| Formula | Case | Functional | Remark | CTL (+1/0) referenced to the VBM of single-layer MoS2 [eV] | Transition level below conduction band of monolayer MoS2 (+1/0) [eV] | (+1/0) charge transition level above the a-HfO2 VBM [eV] | Trap depth below the conduction band of amorphous HfO2, +1/0 transition [eV] |
|---|---|---|---|---|---|---|---|
| O vacancy near the interface between amorphous HfO2 and monolayer MoS2, HfO2 on top | a-HfO2 side, 4.2 Å from interface 1, site with 3 Hf nearest neighbors | HSE06+D3(BJ) | one site in one model; one charge is only metastable; this method missed its lab check | 2.71 | -0.59 | 3.56 | 1.99 |